Computed values

| compound | symmetry | system | method | remark | result |
|---|---|---|---|---|---|
| TiTa2C2 | C2/c, monoclinic | boron atom occupying a carbon lattice site (B_C), substitution level 1/12 | r2SCAN+D3(BJ)-ATM | - | energy of substitution 0.9 eV |
| TaNb2WS8 | Imm2, orthorhombic | - | r2SCAN+D3(BJ) | - | volume 19 Å3/atom |
| Ta2Mo2CN3 | P3m1 | - | TPSS | - | DOS within ~0.4 eV of E_F 0.324 states/eV per atom |
| In6N2P3Sb | Pm, monoclinic | - | r2SCAN | - | DOS within ~0.4 eV of E_F 0.085 states/eV per atom |
| TiPt2 | Immm, orthorhombic | - | PBEsol | - | bulk modulus B_0 244 GPa |
| RbBiF6 | R-3 | (11-20) surface, 11.7 Å film | HISS | - | electron affinity χ 6.0 eV |
| ZnBi2O4 | C2/m, monoclinic | - | DSH | - | theoretical maximum gap around the Fermi energy 3.750 eV; theoretical energy of the lowest unoccupied state relative to the highest occupied state 3.750 eV |
| RbFeS2O8 | P-3, trigonal | neutral iron antisite on the sulfur site (Fe_S), 36-atom cell, chemical potentials of the pure elements | r2SCAN+rVV10 | not the ground state | formation energy 3.4 eV |
| PuGe3 | Pm-3m, cubic | (111) surface, film thickness 9.7 Å | r2SCAN | not the ground state; doubtful: it includes the strain energy of another functional's geometry | E_surf 0.8 J/m² |
| MnFe3Si4 | R3, rhombohedral | molybdenum atom occupying an iron lattice site (Mo_Fe), substitution level 1/12 | r2SCAN | doubtful | energy of substitution 0.5 eV |
| Y2CuGa | - | (110) surface slab, ca. 7 Å thick | HSE06 | - | DOS within ~0.2 eV of E_F 0.519 states/eV per atom |
| Ti5Nb3N8 | P-1 | - | HSE06 | - | DOS within ~0.4 eV of E_F 0.352 states/eV per atom |